According to BEEF-vdW, ZrPd₂Ge₃ (space group No. 139) has a density of states within about 0.4 eV of the Fermi energy of 0.387 states/eV per atom.
According to PBEsol, Y₂MnCo₃ (space group No. 166) has a density of states within about 0.2 eV of the Fermi energy of 1.006 states/eV per atom, a spin polarization ratio near the Fermi energy of -9.19 %, a maximum local spin moment of 2.336 μB, a magnetocrystalline anisotropy energy (MAE, easy axis positive) of -0.042 meV per atom, an E_MCA/V (easy axis positive) of -0.452 MJ/m³ and an orbital moment m_orb of the most strongly magnetic element of 0.003 μB.
At the rev-vdW-DF2 level, TaMo₂S₃Se₃ (space group No. 8) shows a density of states within about 0.2 eV of the Fermi energy of 0.319 states/eV per atom.
At the GW (G0W0@r2SCAN) level, C10H5Cl2NO2 (space group P-1) shows a computed bandgap energy of 5.16 eV.
According to rev-vdW-DF2, Mo₂VSe₄Te₂ (space group No. 156) has a density of states within about 0.2 eV of the Fermi energy of 0.265 states/eV per atom, a spin polarization ratio near the Fermi energy of -26.91 % and a maximum local spin moment of 0.759 μB.
At the HSE06 level, TiPt₂Al (space group No. 123) ((001) in-plane biaxial strain of -1%) shows a density of states within about 0.2 eV of the Fermi energy of 0.316 states/eV per atom, a Fermi velocity averaged over the Fermi surface of 6.114 10⁵ m/s, a strain-induced change in total energy of 3.748 meV per atom and an average in-plane stress (tensile positive) of -3.938 GPa.
According to EV93, HfTaSi3C5 (space group Cm) has a density of states within about 0.2 eV of the Fermi energy of 0.185 states/eV per atom.
According to HSE06, BaSrSc₄O₈ (space group No. 162) has a computed direct band gap of 5.625 eV.
At the r2SCAN-L level, YInMn2O7 (space group Imma) shows a maximum local spin moment of 2.771 μB.
At the PBEsol level, Co3Rh3Pt2 (space group Pmm2) shows a net magnetization of 1.03 Bohr magnetons per atom.
According to r2SCAN, ordered TlBr₀.₈I₀.₂ (space group No. 12) ((001) in-plane biaxial strain of -1.5%) (remark: doubtful) has a CBM effective mass of 0.33 m₀.
According to DD-RSH-CAM, CO2 (space group Pa-3) (at 4 GPa) has a computed direct band gap of 12.42 eV.
At the HSE06 level, CmSi2 (space group I41/amd) (remark: doubtful: it relaxed to a cell whose proportions differ from the given one's by over 8%) shows a volume per atom of 19.9 A^3/atom.
At the r2SCAN level, CuInSbSe₄ (space group No. 74) (using the CuInSbS₄ cell parameters) shows a density of states within about 0.4 eV of the Fermi energy of 0.236 states/eV per atom.
According to r2SCAN, Hf₂Mn₂N (space group No. 65) (using the Hf₂Ti₂N cell parameters) has a polycrystalline longitudinal sound velocity of 4.174 km s⁻¹, a S-wave velocity of the polycrystalline material of 2.674 km s⁻¹ and a θD^el of 343.0 K.
At the LDA level, Sc₂FeAlC (space group No. 123) (under 6 GPa pressure) shows a density of states within about 0.2 eV of the Fermi energy of 0.526 states/eV per atom.